[r2SCAN] Sr₃Au₄Ga₄ [Immm]: density = 8.42 g/cm³, energy above competing phases = 14 meV/atom, cohesive energy = 3.44 eV/atom, states at Fermi level = 0.48 per eV per atom